Calculated properties

compound & symmetry & system & method & remark & result \\
\hline
Ca$_2$LaZn & C2/m & - & r²SCAN+rVV10 & - & theoretical density 3.57 g/cm3; formation energy with respect to competing phases 74 meV per atom; E$_{coh}$ per atom 2.67 eV per atom; total density of states (TDOS) at E$_F$ 0.69 per eV per atom \\
Cs$_3$W$_2$N$_5$ & I4$_1$ & - & an optimally tuned hybrid (PBE-based) & - & optimally tuned short-range exact-exchange fraction 16.1 %; mean-square spread of the Wannier orbital chosen for optimal tuning 2.29 Å² \\
Ba3GaN3 & P63/m & - & QSGW & - & QSGW direct band gap 2.04 eV \\
α-Zr$_5$Si$_4$ & - & - & PBEsol & - & elastic shear modulus 91 GPa; Young modulus 225 GPa \\
wurtzite-derived Mg$_2$PN$_3$(110) surface & - & - & r2SCAN & - & specific surface energy 1.87 J/m2 \\
Mn4Co11Ge5 & R-3m & - & r2SCAN & - & theoretical density 8.87 g/cm3; formation energy with respect to competing phases 3 meV per atom; E$_{coh}$ per atom 4.44 eV per atom; total density of states (TDOS) at E$_F$ 0.37 per eV per atom \\
Lu$_2$WO$_6$ & P2/c & - & r2SCAN & - & elongation of the equilibrium crystal habit 1.03; flatness of the crystal's equilibrium form 1.05; percentage of total facet area from the dominant form in the equilibrium morphology 42 %; Wulff-averaged surface energy 1.079 J/m2; formation energy ΔE$_f$ for a 5 nm crystallite -3.174 eV per atom; equilibrium morphology sphericity 0.89 \\
Ta3O6N & Cm & Ru on Ta's site & the study of a defect in DD-RSH-CAM (with r²SCAN's lattice and size correction) & - & E$_C$ − E$_D$ (DD-RSH-CAM) 2.77 eV; DD-RSH-CAM acceptor transition level of the defect relative to the valence band maximum 1.88 eV; depth of the deepest CTL from the closest band edge (DD-RSH-CAM functional) 1.88 eV \\
Ag$_2$In$_2$GeS$_6$(010) surface & Cc & - & r2SCAN & - & specific surface energy 0.50 J/m2 \\
Cd$_2$Si$_2$AsP$_3$ & C2 & start: r²SCAN & G0W0@r²SCAN & - & smallest direct quasiparticle gap from G0W0 on top of r2SCAN 2.03 eV; smallest vertical gap minus band gap by single-shot GW on r2SCAN orbitals 0.00 eV \\
Ag$_3$GeS$_4$ & I$\bar{4}$2m & - & r²SCAN+rVV10 & - & theoretical density 4.95 g/cm3; formation energy with respect to competing phases 43 meV per atom; E$_{coh}$ per atom 3.44 eV per atom; total density of states (TDOS) at E$_F$ 0.92 per eV per atom \\
cubic In$_2$O$_3$ & - & aluminum interstitial & a hydrogen-like model (on r²SCAN's band mass) & a hydrogen-like estimate & E$_C$ − E$_D$ (DD-RSH-CAM) 0.03 eV; depth of the deepest CTL from the closest band edge (DD-RSH-CAM functional) 0.23 eV \\
SnIr$_2$O$_6$(10$\bar{1}$1) surface & P$\bar{3}$1m & - & r²SCAN+rVV10 & - & specific surface energy 1.64 J/m2 \\
YbVO3 & P-1 & - & r²SCAN+U & - & net spin moment 0.20 μ_B/atom \\
Eu$_2$SiS$_4$(011) surface & P2$_1$/m & - & r2SCAN & - & specific surface energy 0.35 J/m2 \\
ordered Mg$_{0.25}$Hg$_{0.75}$Te & P$\bar{4}$3m & - & derived from HSE06, and from the study of doping limits (r²SCAN+rVV10, against HSE06's band edges) & - & Fermi energy range ΔE$_F$ between the two doping limits 1.01 eV \\
Hf$_2$ZrAs(170) surface & Cmcm & - & r2SCAN & - & specific surface energy 2.01 J/m2 \\
U2C2Se & P-3m1 & - & r²SCAN+rVV10 & - & cell volume per atom 17.8 Å^3/atom \\
BiInO4 & Cmmm & - & HSE06 & - & electron Fermi-surface complexity factor calculated with the HSE06 hybrid functional 1; HSE06 conduction-band effective mass in the light-mass direction 0.13 m₀; HSE06 conduction-band effective mass in the heavy-mass direction 0.20 m₀; assured N$_v$*K* for electrons (HSE06) 1; assured electron DOS mass m$_{de}$ calculated with the HSE06 hybrid functional 0.15 m₀ \\
Y$_2$Mo$_4$O$_{15}$ & P2$_1$/c & chromium incorporated on the yttrium sublattice & r²SCAN, against HSE06's band edges & - & depth of the donor charge transition level from the CBM 3.15 eV; energy of the defect's acceptor level (E$_{VBM}$ = 0) 4.19 eV; depth of the deepest CTL from the closest band edge 1.65 eV \\
B$_4$Fe$_4$Nd & P4$_2$/n & - & r2SCAN & - & elastic shear modulus 112 GPa; Young modulus 272 GPa \\
ScTa4C4 & P-3m1 & - & r2SCAN & - & compression modulus 273 GPa \\
In$_8$Ir(PF$_6$)$_7$F$_6$(101) surface & P$\bar{1}$ & - & r2SCAN & - & specific surface energy 0.07 J/m2 \\
CaAg$_8$Zn$_4$ & I4/mmm & - & r2SCAN & - & cell volume per atom 17.4 Å^3/atom \\